Crystal  System  Method  Remark  Site-averaged barium effective coordination number  Mean barium bond length ⟨d⟩ [Å]  Average q_Bader(Ba) [e]  Shortest Ba–vacancy distance d(Ba–V_O) [Å]  Average change in bond vectors far from the dopants [Å]
substrate-free ultrathin film of anatase-type TiO2 (parent space group I41/amd, (101) orientation, 6 cation layers)  (2×1) surface supercell, unpassivated, 1 Ba_Ti + 1 V_O per 39 Å², dopants in the top cation layer  r2SCAN+rVV10  not checked against measurements  5.0  2.679  1.66  0.26  0.01